Calculated properties

Formula	Symmetry	System	Functional	Remark	Result
rutile (titania)	-	point defect Fe_Ti, net spin 3 μB at charge +1 and 4 μB at charge 0	DD-r2SCAN	one charge is never the lowest (negative U); the spin is unsure; depends on the cell's size; such values missed their lab check	energy of the effective phonon mode at charge +1, 1D configuration coordinate for the +1/0 transition 25 meV; relaxation energy in charge state 0, from the equilibrium geometry of charge state +1 1.20 eV; dimensionless Huang–Rhys coupling constant S for the defect relaxing in charge state 0 from its charge +1 geometry 35; energy of the effective phonon mode at charge 0, 1D configuration coordinate for the +1/0 transition 29 meV; 0 K emission peak width (FWHM) for capture of a CBM electron by the +1 charge state 0.53 eV
beta-Si3N4	P63/m	Mg on Si's site next to Ti on Si's site, net spin 0 μB at charge 0 and 1 μB at charge -1, in a metastable form at charge -1	HSE	one vibration describes it poorly; such values missed their lab check	energy of the effective phonon mode at charge 0, 1D configuration coordinate for the 0/-1 transition 93 meV; dimensionless Huang–Rhys coupling constant S for the defect relaxing in charge state -1 from its charge 0 geometry 87; energy of the effective phonon mode at charge -1, 1D configuration coordinate for the 0/-1 transition 34 meV; 0 K emission peak width (FWHM) for capture of a CBM electron by the 0 charge state 0.57 eV
alpha-quartz SiO2	P3221	Al on Si's site next to As on Si's site, net spin 1 μB at charge +1 and 0 μB at charge 0	r²SCAN	such values missed their lab check	energy of the effective phonon mode at charge +1, 1D configuration coordinate for the +1/0 transition 33 meV; relaxation energy in charge state 0, from the equilibrium geometry of charge state +1 0.63 eV; dimensionless Huang–Rhys coupling constant S for the defect relaxing in charge state 0 from its charge +1 geometry 10; energy of the effective phonon mode at charge 0, 1D configuration coordinate for the +1/0 transition 40 meV; 0 K emission peak width (FWHM) for capture of a CBM electron by the +1 charge state 0.55 eV
β-Ga2O3	C2/m	F on O's site next to a vacancy of Ga, on the Ga site with 4 O neighbours at a mean 1.84 Å and the O site with 3 Ga neighbours at a mean 1.91 Å, net spin 3 μB at charge +1 and 2 μB at charge 0, in a metastable form at charge +1	HSE	such values missed their lab check	energy of the effective phonon mode at charge +1, 1D configuration coordinate for the +1/0 transition 33 meV; relaxation energy in charge state 0, from the equilibrium geometry of charge state +1 1.33 eV; dimensionless Huang–Rhys coupling constant S for the defect relaxing in charge state 0 from its charge +1 geometry 32; energy of the effective phonon mode at charge 0, 1D configuration coordinate for the +1/0 transition 36 meV
zinc-blende gallium(III) arsenide	F-43m	C_As-V_Ga, net spin 1 μB at charge -1 and 2 μB at charge -2, in a metastable form at charge -1	HISS	may be a broken-symmetry spin state; the pair isn't bound at some charges; such values missed their lab check	energy of the effective phonon mode at charge -1, 1D configuration coordinate for the -1/-2 transition 12 meV; relaxation energy in charge state -2, from the equilibrium geometry of charge state -1 0.36 eV; dimensionless Huang–Rhys coupling constant S for the defect relaxing in charge state -2 from its charge -1 geometry 26; energy of the effective phonon mode at charge -2, 1D configuration coordinate for the -1/-2 transition 13 meV
cassiterite (stannic oxide)	-	point defect Si_Sn, net spin 1 μB at charge +1 and 0 μB at charge 0	HSE	such values missed their lab check	energy of the effective phonon mode at charge +1, 1D configuration coordinate for the +1/0 transition 28 meV; relaxation energy in charge state 0, from the equilibrium geometry of charge state +1 1.32 eV; dimensionless Huang–Rhys coupling constant S for the defect relaxing in charge state 0 from its charge +1 geometry 37; energy of the effective phonon mode at charge 0, 1D configuration coordinate for the +1/0 transition 31 meV; 0 K emission peak width (FWHM) for capture of a CBM electron by the +1 charge state 0.53 eV